crystal; case; functional; remark; enthalpy relative to the separated reactants at 298 K [kJ/mol]
the reactant complex of the gas-phase protolysis W(CH3O)Cl4 + CH3OH → W(CH3O)2Cl3 + HCl; doublet; PW6B95-D3(BJ)//ωB97X-D3(BJ); "not checked against measurements; strong spin-orbit coupling is left out"; -85.7
the product complex of the gas-phase ligand exchange Ir(Me-amd)(CO)2 + AlH3 → IrH(CO)2 + AlH2(Me-amd); "singlet; Me-amd: N,N'-dimethylacetamidinate"; ωB97M-V//ωB97X-D3(BJ); not checked against measurements; -214.4
reactant complex of the gas-phase abstraction Sc(MeCp)3 + CH3 → Sc(cyclo[C(CH2)CHCHCHCH])(MeCp)2 + CH4; calculated as a doublet; ωB97M-V//ωB97X-D3(BJ); not checked against measurements; -16.0
the reactant complex of the gas-phase abstraction Ir(Me-amd)(CO)2 + H → Ir(CH3NC(CH2)NCH3)(CO)2 + H2; "doublet; Me-amd: N,N'-dimethylacetamidinate"; r2SCAN-D4//ωB97X-D3(BJ); not checked against measurements; -148.4
reactant complex of the gas-phase ligand exchange WH2Cp2 + BCl3 → WHCp2Cl + BHCl2; S = 0; r2SCAN-D4//ωB97X-D3(BJ); not checked against measurements; -36.8
pre-reactive complex for gas-phase ligand exchange between GaH₂(C₂H₅) and BH₃ to form GaH₃ and BH₂CH₂CH₃; S = 0; r2SCAN-D4//ωB97X-D3(BJ); not checked against measurements; -162.3
the product complex of the gas-phase abstraction Al(CH3CH(CH3)O)(CH3)2 + CF3 → Al(CH3CH(CH2)O)(CH3)2 + CHF3; doublet; PW6B95-D3(BJ)//ωB97X-D3(BJ); not checked against measurements; -32.4